Relaxed structures from a DFT study of these cases:
- Si on Ga's site with added H near the interface of amorphous SiO2 on β-Ga2O3(-201)
- Si on Ga's site near the interface of amorphous SiO2 on β-Ga2O3(-201)

They can include metastable forms and reference structures, such as a clean host or a free molecule. Learned potentials proposed many of the starting structures, and made any amorphous part.

A periodic cell (Ga59O156Si34, net moment 1 μB), relaxed in r2SCAN:
249
Lattice="10.5862 0 0 0.3246 10.5813 0 0 0 27.0751" pbc="T T T"
Ga 4.103 6.837 0.306
Ga 8 0.591 0.38
Ga 10.27 2.883 0.645
Ga 1.769 4.757 0.688
O 9.792 1.097 0.834
O 3.524 5.159 0.833
O 5.83 7.17 0.896
O 8.056 9.389 0.888
O 8.979 6.528 1.047
O 1.436 3.021 1.117
O 2.08 0.325 1.22
Ga 6.383 8.835 1.323
O 10.768 8.88 1.26
O 6.948 1.638 1.418
O 3.039 7.994 1.387
O 4.122 2.376 1.484
O 6.302 4.47 1.464
O 5.14 10.108 1.524
O 9.08 3.85 1.584
O 0.846 5.967 1.694
Ga 4.564 4.086 2.221
Ga 0.159 0.071 2.283
Ga 5.322 1.208 2.348
Ga 7.449 3.233 2.318
Ga 6.59 6.101 2.33
Ga 9.042 8.451 2.269
Ga 2.48 2.091 2.414
Ga 1.487 7.535 2.438
Ga 3.532 9.601 2.422
Ga 9.703 5.452 2.539
O 7.21 7.989 2.971
O 0.795 1.518 3.318
O 1.714 9.305 3.331
O 9.53 10.046 3.262
O 2.985 3.676 3.408
O 5.081 5.675 3.387
O 10.053 7.276 3.415
O 3.493 0.736 3.466
O 5.79 2.868 3.466
O 7.962 5.303 3.452
O 6.368 0.092 3.645
O 8.534 2.27 3.672
O 0.136 4.374 3.748
O 4.543 8.532 3.685
O 2.323 6.532 3.809
Ga 8.039 0.59 4.179
Ga 10.233 2.674 4.212
Ga 1.849 4.811 4.251
Ga 4.054 6.866 4.277
Ga 6.206 9.031 4.264
Ga 1.549 9.404 5.227
Ga 3.417 0.922 5.31
Ga 5.599 3.067 5.273
Ga 7.781 5.21 5.294
Ga 9.943 7.304 5.284
O 5.095 1.399 5.894
O 7.283 3.546 5.892
O 9.467 5.637 5.91
O 1.027 7.761 5.883
O 3.218 9.827 5.865
O 0.06 0.019 6.02
O 6.577 6.405 6.01
O 8.729 8.506 5.978
O 7.887 0.697 6.064
O 2.263 2.13 6.093
O 10.093 2.801 6.091
O 4.443 4.243 6.095
O 1.68 4.907 6.121
O 3.856 7.021 6.125
O 6.016 9.155 6.093
Ga 9.397 10.021 7.028
Ga 6.099 0.346 7.134
Ga 0.703 1.543 7.084
Ga 8.306 2.443 7.085
Ga 2.9 3.655 7.125
Ga 10.511 4.532 7.125
Ga 5.059 5.78 7.098
Ga 2.084 6.655 7.102
Ga 7.204 7.912 7.073
Ga 4.236 8.79 7.135
O 9.503 1.189 8.091
O 3.281 5.402 8.136
O 5.467 7.536 8.116
O 2.689 8.185 8.137
O 7.614 9.64 8.098
O 4.859 10.342 8.132
O 6.786 1.857 8.19
O 1.107 3.296 8.176
O 8.956 3.93 8.212
O 0.541 6.064 8.174
O 1.694 0.483 8.349
O 8.252 6.811 8.256
O 10.389 8.94 8.289
O 3.92 2.616 8.409
O 6.101 4.735 8.35
Ga 9.922 7.259 8.841
Ga 7.787 5.162 8.902
Ga 1.505 9.379 8.855
Ga 3.381 0.937 8.974
Ga 5.613 3.062 8.962
Ga 9.333 1.331 9.924
Ga 7.446 9.747 9.95
Ga 0.942 3.396 10.044
Ga 3.114 5.497 9.978
Ga 5.309 7.609 9.967
O 7.092 7.948 10.438
O 4.805 5.936 10.516
O 9.139 10.237 10.458
O 0.393 1.749 10.63
O 2.617 3.862 10.658
O 9.668 7.234 10.732
O 4.242 8.874 10.699
O 1.291 9.376 10.701
O 5.982 0.287 10.82
O 3.145 1.119 10.801
O 5.694 3.259 10.826
O 7.722 5.378 10.815
O 2.002 6.756 10.762
O 10.346 4.553 10.966
O 8.304 2.293 11.285
Si 7.978 7.022 11.616
Ga 10.192 9.148 11.629
Ga 0.492 6.155 11.692
Ga 2.708 8.35 11.699
Ga 5.744 4.927 11.845
Ga 1.473 0.671 11.913
Ga 6.426 1.796 11.909
Ga 4.652 10.445 11.938
Ga 3.529 2.792 12.039
Ga 8.755 4.122 11.986
O 8.507 8.536 12.376
O 6.447 6.611 12.513
O 10.357 0.122 12.677
O 2.93 9.968 12.679
O 4.78 1.59 12.764
O 0.628 7.845 12.829
Ga 9.133 1.408 12.94
O 4.214 4.42 12.877
O 8.854 6.083 12.899
O 1.927 2.275 12.965
O 1.413 5.147 13.031
O 3.661 7.26 12.978
O 6.984 3.802 13.17
O 5.669 9.408 13.212
O 7.487 0.723 13.328
O 9.674 3.114 13.375
Ga 7.452 9.514 13.538
Ga 3.088 5.681 13.614
Ga 5.364 7.67 13.691
Ga 0.845 3.522 13.759
Si 8.392 6.631 14.451
Si 0.559 7.886 14.466
O 7.374 7.899 14.571
Si 6.99 3.908 14.834
O 0.876 9.382 14.944
O 1.669 6.858 15.044
O 9.779 7.229 15.056
O 7.809 5.292 15.175
O 4.838 7.234 15.375
O 7.649 2.566 15.484
O 5.506 4.006 15.513
O 0.743 4.192 15.469
O 9.252 0.402 15.594
O 3.143 5.168 15.675
Si 1.504 5.503 15.961
Si 0.481 10.454 16.083
O 1.135 1.163 16.272
Si 8.09 1.278 16.36
O 3.238 2.79 16.415
Si 4.179 4.098 16.417
Si 4.851 8.034 16.741
O 3.902 9.377 16.815
O 6.843 0.36 16.855
O 6.372 8.485 17.14
Si 2.105 2.018 17.282
O 0.938 5.977 17.369
O 0.503 9.572 17.426
O 8.883 1.738 17.68
O 4.477 4.566 17.945
O 4.23 7.135 17.959
Si 6.745 9.808 17.981
O 2.993 1.056 18.201
O 8.057 4.155 18.157
O 1.284 2.97 18.313
Si 3.801 10.116 18.27
O 9.118 6.438 18.678
Si 8.416 2.738 18.841
Si 4.85 5.917 18.805
O 6.451 6.146 18.803
Si 10.739 6.293 18.753
O 5.356 10.152 18.802
Si 0.99 9.223 18.931
O 7.997 9.557 18.99
Si 7.877 5.476 19.083
O 2.585 9.433 19.123
O 0.721 7.681 19.299
O 7.048 2.2 19.536
Si 0.596 3.46 19.713
O 0.516 5.073 19.729
O 9.687 2.846 19.828
O 10.555 10.126 19.824
Si 9.004 9.818 20.248
O 4.274 5.918 20.315
O 7.888 4.981 20.621
Si 6.93 1.562 21.036
O 1.371 3.067 21.05
O 8.107 0.474 21.09
O 5.488 0.873 21.273
O 9.094 8.573 21.283
O 3.307 10.283 21.704
Si 4.372 5.601 21.923
Si 7.286 4.364 22.001
Si 4.124 0.822 22.146
O 3.533 2.306 22.121
O 7.311 2.745 22.062
O 5.72 4.734 22.133
Si 2.325 3.34 22.323
O 3.014 4.801 22.322
O 0.874 8.797 22.516
Si 9.812 8.671 22.746
Si 2.155 9.784 22.803
O 4.502 6.883 22.906
O 8.255 4.931 23.15
O 1.183 0.595 23.273
O 9.303 7.358 23.549
O 9.27 10.021 23.478
O 4.52 0.538 23.686
O 1.477 3.094 23.708
O 3.053 9.196 24.007
Si 8.261 6.23 24.118
O 6.72 6.64 24.242
Si 0.929 1.718 24.386
Si 5.212 7.192 24.368
O 5.528 8.777 24.604
Si 4.395 9.899 24.631
O 9.937 1.6 24.74
Si 9.002 0.242 24.885
O 8.723 5.803 25.587
O 4.275 6.699 25.571
O 7.685 0.722 25.657
O 1.689 1.413 25.798
O 9.934 9.681 25.883
O 4.088 10.453 26.12
O 0.241 7.218 26.298
O 1.808 9.365 26.325
Si 2.266 0.157 26.667
O 10.713 4.623 26.703
Si 0.375 8.769 26.686
Si 9.792 6.03 26.756

A periodic cell (Ga59O156Si34, charge +1), relaxed in r2SCAN:
249
Lattice="10.5862 0 0 0.3246 10.5813 0 0 0 27.0751" pbc="T T T"
Ga 4.097 6.838 0.309
Ga 7.997 0.596 0.383
Ga 10.267 2.89 0.65
Ga 1.761 4.764 0.7
O 9.786 1.107 0.855
O 3.514 5.168 0.862
O 5.821 7.174 0.915
O 8.053 9.397 0.909
O 1.426 3.032 1.145
O 8.973 6.532 1.062
O 2.073 0.333 1.236
Ga 6.378 8.84 1.322
O 10.764 8.886 1.279
O 6.95 1.637 1.437
O 3.037 7.998 1.403
O 4.118 2.383 1.501
O 6.297 4.477 1.481
O 5.139 10.113 1.541
O 9.079 3.85 1.604
O 0.844 5.967 1.722
Ga 4.558 4.094 2.232
Ga 0.154 0.08 2.29
Ga 7.445 3.237 2.324
Ga 6.584 6.109 2.343
Ga 9.038 8.458 2.282
Ga 5.321 1.214 2.355
Ga 2.476 2.096 2.426
Ga 1.482 7.544 2.443
Ga 3.524 9.609 2.424
Ga 9.699 5.456 2.546
O 7.201 7.998 2.989
O 0.791 1.519 3.342
O 1.708 9.311 3.348
O 9.528 10.052 3.283
O 2.983 3.677 3.433
O 5.08 5.679 3.409
O 10.043 7.283 3.431
O 3.488 0.742 3.48
O 5.787 2.875 3.479
O 7.959 5.314 3.466
O 6.359 0.106 3.668
O 8.525 2.282 3.697
O 4.528 8.545 3.703
O 10.711 4.385 3.774
O 2.311 6.545 3.83
Ga 8.034 0.599 4.184
Ga 10.228 2.681 4.218
Ga 1.843 4.82 4.252
Ga 4.045 6.874 4.28
Ga 6.193 9.042 4.264
Ga 1.547 9.409 5.235
Ga 3.416 0.928 5.319
Ga 5.599 3.073 5.28
Ga 7.78 5.213 5.301
Ga 9.942 7.306 5.292
O 5.091 1.408 5.91
O 7.28 3.553 5.91
O 9.462 5.644 5.93
O 1.02 7.77 5.9
O 3.211 9.837 5.882
O 0.06 0.022 6.042
O 6.58 6.407 6.024
O 8.732 8.508 5.995
O 7.889 0.701 6.077
O 2.263 2.133 6.113
O 10.092 2.803 6.106
O 4.446 4.246 6.111
O 1.679 4.911 6.131
O 3.855 7.027 6.134
O 6.016 9.159 6.098
Ga 9.396 10.024 7.037
Ga 6.1 0.351 7.137
Ga 0.702 1.549 7.095
Ga 8.306 2.448 7.092
Ga 2.9 3.663 7.13
Ga 10.511 4.536 7.13
Ga 5.059 5.787 7.103
Ga 2.084 6.659 7.105
Ga 7.203 7.917 7.077
Ga 4.236 8.794 7.137
O 9.498 1.2 8.111
O 3.28 5.407 8.144
O 5.467 7.543 8.122
O 2.689 8.189 8.143
O 7.612 9.646 8.105
O 4.859 10.347 8.137
O 6.785 1.863 8.198
O 1.103 3.304 8.189
O 8.955 3.935 8.223
O 0.541 6.068 8.181
O 8.252 6.819 8.265
O 10.387 8.947 8.3
O 1.69 0.489 8.36
O 3.919 2.622 8.417
O 6.102 4.743 8.356
Ga 9.924 7.263 8.841
Ga 7.787 5.17 8.9
Ga 1.506 9.382 8.856
Ga 3.38 0.942 8.973
Ga 5.611 3.07 8.958
Ga 9.343 1.321 9.941
Ga 3.12 5.505 9.985
Ga 5.312 7.613 9.971
Ga 7.448 9.746 9.953
Ga 0.951 3.402 10.052
O 7.097 7.95 10.441
O 4.812 5.939 10.514
O 9.14 10.234 10.462
O 0.399 1.757 10.628
O 2.624 3.868 10.656
O 9.676 7.234 10.728
O 4.242 8.878 10.695
O 1.295 9.381 10.701
O 5.987 0.294 10.809
O 3.147 1.124 10.799
O 5.705 3.265 10.819
O 7.733 5.376 10.808
O 2.001 6.761 10.756
O 10.352 4.556 10.966
O 8.313 2.296 11.274
Si 7.986 7.02 11.612
Ga 10.2 9.147 11.631
Ga 0.499 6.157 11.699
Ga 2.713 8.351 11.704
Ga 5.746 4.929 11.845
Ga 1.479 0.675 11.911
Ga 6.434 1.802 11.898
Ga 4.655 10.449 11.934
Ga 3.533 2.8 12.043
Ga 8.758 4.123 11.985
O 8.518 8.534 12.373
O 6.458 6.608 12.509
O 10.362 0.13 12.667
O 2.935 9.972 12.675
O 4.789 1.596 12.752
O 0.638 7.847 12.824
O 4.217 4.426 12.87
O 8.867 6.077 12.889
Ga 9.139 1.408 12.966
O 1.929 2.281 12.956
O 1.429 5.147 13.022
O 3.672 7.256 12.968
O 6.997 3.797 13.152
O 5.677 9.406 13.194
O 7.49 0.719 13.305
O 9.684 3.115 13.362
Ga 7.456 9.512 13.53
Ga 3.097 5.689 13.638
Ga 5.372 7.671 13.692
Ga 0.853 3.529 13.758
Si 8.398 6.631 14.444
Si 0.566 7.892 14.466
O 7.379 7.9 14.558
Si 6.992 3.904 14.825
O 0.877 9.389 14.934
O 1.674 6.858 15.036
O 9.783 7.232 15.044
O 7.811 5.29 15.157
O 4.84 7.229 15.367
O 7.651 2.558 15.461
O 5.505 4.006 15.491
O 0.739 4.2 15.457
O 9.259 0.419 15.565
O 3.145 5.166 15.652
Si 1.505 5.505 15.961
Si 0.484 10.463 16.078
O 1.139 1.17 16.26
Si 8.094 1.278 16.355
O 3.234 2.797 16.396
Si 4.184 4.097 16.409
Si 4.854 8.029 16.738
O 6.855 0.348 16.84
O 3.904 9.37 16.804
O 6.379 8.48 17.125
Si 2.111 2.02 17.277
O 0.944 5.974 17.366
O 0.494 9.581 17.419
O 8.89 1.743 17.667
O 4.48 4.568 17.931
O 4.233 7.13 17.952
Si 6.752 9.801 17.975
O 3.012 1.058 18.18
O 8.058 4.151 18.154
O 1.293 2.97 18.308
Si 3.806 10.114 18.259
O 9.123 6.431 18.676
Si 8.421 2.734 18.84
Si 4.853 5.915 18.806
O 6.454 6.141 18.8
Si 10.743 6.291 18.755
O 5.361 10.144 18.79
Si 0.986 9.229 18.927
O 8 9.551 18.985
Si 7.88 5.471 19.085
O 2.581 9.444 19.11
O 0.725 7.684 19.287
O 7.056 2.187 19.529
Si 0.605 3.456 19.713
O 0.526 5.07 19.726
O 9.696 2.841 19.821
O 10.549 10.126 19.822
O 4.273 5.916 20.314
Si 9 9.813 20.252
O 7.891 4.975 20.621
Si 6.923 1.558 21.033
O 1.381 3.059 21.047
O 8.095 0.464 21.095
O 5.474 0.88 21.263
O 9.095 8.569 21.287
O 3.299 10.284 21.717
Si 4.369 5.601 21.925
Si 7.283 4.361 22.002
O 7.306 2.743 22.056
O 5.719 4.737 22.131
Si 4.123 0.818 22.155
O 3.528 2.301 22.158
Si 2.321 3.339 22.331
O 3.011 4.8 22.323
O 0.869 8.798 22.53
Si 9.807 8.668 22.753
Si 2.15 9.783 22.817
O 4.495 6.88 22.916
O 8.248 4.928 23.155
O 1.179 0.591 23.299
O 9.265 10.017 23.491
O 9.293 7.358 23.559
O 4.54 0.515 23.687
O 1.46 3.099 23.711
O 3.049 9.195 24.023
Si 8.251 6.227 24.121
O 6.711 6.634 24.257
Si 0.917 1.726 24.395
Si 5.201 7.181 24.38
Si 4.391 9.896 24.644
O 5.513 8.762 24.652
O 9.925 1.604 24.753
Si 8.992 0.245 24.891
O 8.716 5.804 25.595
O 4.262 6.675 25.583
O 7.675 0.724 25.668
O 1.667 1.431 25.82
O 9.921 9.691 25.907
O 4.077 10.472 26.128
O 0.236 7.223 26.321
O 1.8 9.375 26.345
Si 2.255 0.172 26.674
O 10.705 4.629 26.724
Si 0.367 8.777 26.698
Si 9.779 6.037 26.762

A periodic cell (Ga59O156Si34, charge +1), relaxed in HSE06:
249
Lattice="10.5862 0 0 0.3246 10.5813 0 0 0 27.0751" pbc="T T T"
Ga 4.101 6.835 0.304
Ga 7.993 0.6 0.37
Ga 10.258 2.902 0.659
Ga 1.752 4.77 0.697
O 9.773 1.122 0.851
O 3.503 5.173 0.854
O 5.814 7.179 0.925
O 8.044 9.407 0.911
O 1.42 3.037 1.132
O 8.973 6.54 1.058
O 2.069 0.332 1.223
Ga 6.375 8.843 1.323
O 10.759 8.895 1.276
O 6.943 1.64 1.424
O 3.037 8 1.397
O 4.112 2.388 1.504
O 6.287 4.482 1.488
O 5.137 10.113 1.547
O 9.07 3.86 1.609
O 0.836 5.975 1.718
Ga 4.548 4.098 2.227
Ga 0.143 0.088 2.28
Ga 5.316 1.22 2.342
Ga 7.434 3.236 2.31
Ga 6.57 6.112 2.349
Ga 9.031 8.47 2.283
Ga 2.467 2.103 2.418
Ga 1.484 7.55 2.432
Ga 3.517 9.615 2.417
Ga 9.688 5.469 2.542
O 7.191 8.014 2.986
O 0.776 1.531 3.323
O 1.7 9.313 3.341
O 9.52 10.063 3.273
O 2.967 3.688 3.417
O 5.065 5.687 3.404
O 10.028 7.292 3.428
O 3.468 0.747 3.475
O 5.78 2.876 3.474
O 7.95 5.336 3.466
O 6.353 0.116 3.663
O 8.518 2.285 3.688
O 4.519 8.55 3.699
O 10.703 4.391 3.766
O 2.305 6.548 3.821
Ga 8.026 0.606 4.177
Ga 10.218 2.689 4.207
Ga 1.832 4.827 4.244
Ga 4.034 6.882 4.273
Ga 6.179 9.057 4.255
Ga 1.547 9.404 5.228
Ga 3.413 0.924 5.313
Ga 5.599 3.066 5.275
Ga 7.779 5.212 5.298
Ga 9.939 7.304 5.287
O 5.088 1.402 5.899
O 7.279 3.55 5.896
O 9.46 5.643 5.919
O 1.018 7.767 5.887
O 3.209 9.834 5.872
O 0.064 0.013 6.044
O 6.582 6.399 6.032
O 8.735 8.501 6.001
O 7.892 0.697 6.068
O 2.267 2.125 6.119
O 10.093 2.798 6.095
O 4.45 4.235 6.115
O 1.679 4.906 6.123
O 3.854 7.021 6.127
O 6.017 9.154 6.089
Ga 9.394 10.021 7.027
Ga 6.094 0.348 7.132
Ga 0.698 1.546 7.086
Ga 8.303 2.446 7.083
Ga 2.898 3.661 7.124
Ga 10.508 4.534 7.122
Ga 5.057 5.784 7.095
Ga 2.08 6.657 7.098
Ga 7.2 7.916 7.07
Ga 4.231 8.792 7.132
O 9.49 1.202 8.106
O 3.273 5.405 8.139
O 5.461 7.543 8.116
O 2.68 8.191 8.125
O 7.604 9.646 8.098
O 4.847 10.351 8.121
O 6.775 1.866 8.175
O 1.095 3.305 8.184
O 8.947 3.941 8.202
O 0.533 6.072 8.163
O 8.249 6.82 8.261
O 10.382 8.944 8.295
O 1.683 0.486 8.356
O 3.916 2.622 8.416
O 6.1 4.743 8.352
Ga 9.92 7.262 8.833
Ga 1.5 9.379 8.848
Ga 5.61 3.071 8.947
Ga 7.783 5.171 8.889
Ga 3.371 0.943 8.961
Ga 9.351 1.303 9.935
Ga 7.454 9.729 9.947
Ga 0.949 3.394 10.046
Ga 3.123 5.492 9.98
Ga 5.317 7.598 9.966
O 7.098 7.937 10.433
O 4.812 5.927 10.508
O 9.142 10.221 10.453
O 0.4 1.749 10.618
O 2.621 3.857 10.649
O 9.678 7.221 10.721
O 4.248 8.858 10.693
O 1.294 9.355 10.692
O 5.994 0.275 10.804
O 3.144 1.111 10.788
O 5.728 3.259 10.805
O 7.742 5.371 10.799
O 2.01 6.743 10.765
O 10.356 4.546 10.967
O 8.319 2.282 11.265
Si 7.986 7.006 11.605
Ga 10.203 9.134 11.625
Ga 0.499 6.151 11.694
Ga 2.72 8.338 11.696
Ga 5.745 4.917 11.839
Ga 1.48 0.668 11.906
Ga 6.434 1.787 11.879
Ga 4.654 10.438 11.922
Ga 3.524 2.787 12.04
Ga 8.757 4.114 11.973
O 8.515 8.521 12.357
O 6.457 6.597 12.497
O 10.359 0.126 12.646
O 4.787 1.587 12.725
O 2.934 9.962 12.656
O 0.625 7.838 12.825
Ga 9.135 1.401 12.945
O 1.923 2.275 12.947
O 4.211 4.414 12.852
O 8.86 6.07 12.879
O 1.425 5.14 13.02
O 3.672 7.244 12.974
O 6.997 3.792 13.147
O 5.673 9.394 13.181
O 7.493 0.705 13.288
O 9.683 3.104 13.345
Ga 7.449 9.502 13.504
Ga 3.094 5.673 13.624
Ga 0.846 3.523 13.749
Ga 5.371 7.664 13.691
Si 8.388 6.625 14.427
Si 0.551 7.884 14.465
O 7.375 7.895 14.537
Si 6.989 3.899 14.817
O 0.853 9.381 14.937
O 1.657 6.852 15.034
O 9.768 7.224 15.033
O 7.803 5.286 15.143
O 0.748 4.189 15.445
O 4.852 7.239 15.374
O 7.644 2.556 15.46
O 5.502 4.004 15.48
O 9.267 0.433 15.583
O 3.143 5.166 15.639
Si 1.501 5.497 15.951
Si 0.486 10.462 16.083
O 1.156 1.156 16.266
Si 8.098 1.288 16.365
O 3.237 2.81 16.407
Si 4.187 4.107 16.404
Si 4.872 8.034 16.744
O 3.918 9.367 16.808
O 6.865 0.357 16.858
O 6.395 8.49 17.122
Si 2.125 2.013 17.279
O 0.937 5.956 17.356
O 0.499 9.581 17.419
O 8.887 1.765 17.671
O 4.498 4.587 17.917
O 4.262 7.142 17.965
Si 6.76 9.804 17.981
O 3.04 1.056 18.169
O 8.057 4.157 18.175
O 1.304 2.947 18.316
Si 3.816 10.111 18.259
O 9.141 6.421 18.701
Si 4.872 5.919 18.811
O 6.47 6.146 18.824
Si 10.76 6.28 18.753
O 5.367 10.136 18.794
Si 8.427 2.743 18.854
Si 0.992 9.223 18.922
O 7.999 9.549 18.997
Si 7.892 5.472 19.108
O 2.582 9.457 19.104
O 0.75 7.674 19.268
O 7.071 2.189 19.549
Si 0.62 3.45 19.712
O 0.558 5.063 19.718
O 9.709 2.849 19.822
O 10.549 10.106 19.818
O 4.288 5.902 20.315
Si 9.003 9.805 20.257
O 7.901 4.97 20.64
Si 6.936 1.552 21.047
O 1.39 3.057 21.048
O 8.105 0.457 21.102
O 5.489 0.874 21.277
O 9.101 8.564 21.291
O 3.315 10.271 21.719
Si 4.382 5.588 21.925
Si 7.291 4.351 22.015
O 3.532 2.287 22.149
O 7.316 2.735 22.071
O 5.729 4.727 22.136
Si 4.132 0.809 22.157
Si 2.333 3.329 22.328
O 3.026 4.787 22.322
O 0.878 8.794 22.527
Si 9.819 8.657 22.751
Si 2.159 9.777 22.811
O 4.505 6.865 22.915
O 8.252 4.919 23.169
O 1.19 0.588 23.281
O 9.31 7.343 23.549
O 9.275 9.998 23.496
O 4.539 0.512 23.691
O 1.472 3.09 23.706
O 3.048 9.192 24.02
Si 8.261 6.226 24.119
O 6.727 6.648 24.244
Si 0.925 1.716 24.38
Si 5.213 7.177 24.374
O 5.511 8.759 24.64
Si 4.39 9.89 24.639
O 9.935 1.593 24.732
Si 8.999 0.242 24.883
O 8.716 5.813 25.597
O 4.286 6.67 25.581
O 7.685 0.731 25.654
O 1.672 1.417 25.803
O 9.919 9.701 25.915
O 4.074 10.459 26.124
O 0.23 7.23 26.321
O 1.795 9.372 26.34
Si 2.253 0.164 26.664
O 10.696 4.637 26.728
Si 0.362 8.782 26.699
Si 9.778 6.044 26.765
